Computed values

Q: What does r²SCAN+U give for zinc iron oxide (Zn$_{2}$Fe$_{7}$O$_{12}$) (#141)?
A: The spin splitting between the valence band edges is 1.57 eV and the spin splitting between the conduction band edges is 1.93 eV.